Calculated properties

r2SCAN shifted to the HSE06 gap predicts that Li2NbO2N in C2/c has a n_∞ of 2.49, an ε_∞ of 6.21, a refractive index n (λ = 589 nm) of 2.81, a double refraction at long wavelengths of 0.566, a Δn at 589 nm of 1.109 and a photon energy hν at the 1 per micron onset of direct absorption of 2.23 eV.
r²SCAN predicts that SrAgGaF6 in P-31c, trigonal has an electron effective mass m* of 0.55 m_0.